Simulation summary

compound & case & theory & remark & result \\
\hline
single Ca atom on a pristine 2D InSe sheet, one monolayer thick and freestanding & transition state for permeation through the layer & r²SCAN+rVV10 & - & distance from the sheet's mid-plane 0.00 Å; Bader charge of Ca 1.41 e; Hirshfeld moment of Ca 0.00 μB; net spin moment 0 μB; shortest Ca-Se distance 3.04 Å; shortest Ca-In distance 3.07 Å \\
Cu adatom on a free-standing graphene sheet with a C monovacancy edged by 3 N dopants, one on each rim site & where the atom settles on the sheet & r²SCAN+rVV10 & this method missed its lab check & distance from the sheet's mid-plane 1.27 Å \\